First-principles data

## ZnIrB4C16N16 [C2/m]
r2SCAN+rVV10 results
formation energy: 0.27 eV/atom